Calculated properties

1. tetragonal Al4CN2S [I-42m]: hybrid DFT (HSE06) bulk modulus B 161 GPa
2. Ta3Ru3Cu4 [P3m1]: MACE-MPA-0 (machine-learned potential) bulk modulus B 169 GPa
3. monoclinic Pt3CoGe4 [Pm]: DFT (r2SCAN) bulk modulus B 166 GPa
4. tetragonal ordered In0.75Ga0.25N [I-42m]: DFT (PBEsol) bulk modulus B 146 GPa
5. Y2H2FBr3 [P3m1]: PET-MAD-S 1.6+D3(BJ) (machine-learned potential) bulk modulus B 35 GPa
6. Na4CdZnSn2 [C2/m]: MACE-MPA-0 (machine-learned potential) bulk modulus B 23 GPa
7. rhombohedral Pb4MgSe4Te [R3m]: GFN1-xTB (tight binding) bulk modulus B 75 GPa
8. orthorhombic ordered In0.4Ga0.6As0.4Sb0.6 [Imm2]: SevenNet-0 (machine-learned potential) bulk modulus B 41 GPa
9. rhombohedral AgSbTe2: PET-MAD-S 1.6 (machine-learned potential) bulk modulus B 47 GPa [observed: AgSbTe2 (Fm-3m): bulk modulus = 45 GPa]
10. tetragonal VCuGa2 [P4/mmm]: N12 bulk modulus B 145 GPa
11. orthorhombic Al2OTe2 [Imm2]: DFT (r2SCAN) bulk modulus B 20 GPa
12. hexagonal Sc6RuSe2 [P-62m]: MACE-MPA-0 (machine-learned potential) bulk modulus B 77 GPa
13. tetragonal Nb2WGe2 [P4/mbm]: PET-OMat-S (machine-learned potential) bulk modulus B 186 GPa
14. tetragonal BaMg2LaCu [P4/mmm]: SevenNet-l3i5 (machine-learned potential) bulk modulus B 27 GPa
15. orthorhombic HfWTi2Si4 [Pmm2]: DFT (PBEsol) bulk modulus B 160 GPa
16. tetragonal Ta2Si [I4/mmm]: hybrid DFT (HSE06) bulk modulus B 212 GPa
17. rhombohedral Sb2S2Se [R-3m]: PET-OMat-S+D3(BJ) (machine-learned potential) bulk modulus B 40 GPa
18. tetragonal Co3Pd5 [P4/mmm]: MEAM (force field) bulk modulus B 260 GPa
19. rhombohedral Ag6Pd [R-3]: hybrid DFT (HSE06) bulk modulus B 97 GPa
20. tetragonal Ti5MoRu4 [P4/mmm]: MACE-MPA-0 (machine-learned potential) bulk modulus B 209 GPa
21. orthorhombic MnFe2Ni2Ir7 [Cmm2]: PET-OMat-S (machine-learned potential) bulk modulus B 192 GPa
22. tetragonal VGe2 [I4/mmm]: PET-OMAD-S (machine-learned potential) bulk modulus B 139 GPa
23. orthorhombic Ba2IrCuIn4 [Amm2]: PET-MAD-S 1.6 (machine-learned potential) bulk modulus B 45 GPa
24. CrCu2 [I4/mmm]: DFT (PBEsol) (remark: not the ground state; doubtful) bulk modulus B 203 GPa
25. Mg3Ag4Al [I4/mmm]: DFT (PBEsol) bulk modulus B 82 GPa
26. triclinic C7H7BrO4 [P-1]: rVV10 bulk modulus B 15 GPa
27. tetragonal Hf2RePt [P4/mmm]: DFT (r2SCAN) bulk modulus B 207 GPa
28. tetragonal Hg2SiTe4 [I-42m]: vdW-DF2 bulk modulus B 29 GPa
29. Pb2HgSe2Te [Cm]: DFT (PBEsol) bulk modulus B 33 GPa
30. tetragonal TbMnSb2 [P4/nmm]: PET-OMat-S (machine-learned potential) bulk modulus B 50 GPa
31. ScAl2Ga2N5 [Imm2]: DFT (PBEsol) bulk modulus B 182 GPa
32. monoclinic Ni2CuS6 [C2/m]: rVV10 bulk modulus B 87 GPa